Within HSE06 on r2SCAN geometries, a Zn atom (bonded to 4 O; 3.48 Å from the defect) at interstitial H (charge +1; as a hydroxyl; nearest metals Zn at 2.7 Å, Zn at 2.7 Å, Zn at 2.7 Å, Zn at 3.5 Å and In at 3.8 Å) in amorphous InGaZnO4 of low density (5.24 g/cm³) (remark: such values missed their lab check; a learned potential made the glass) is found to have a ⁶⁷Zn quadrupolar coupling constant C_Q of 28.4 MHz.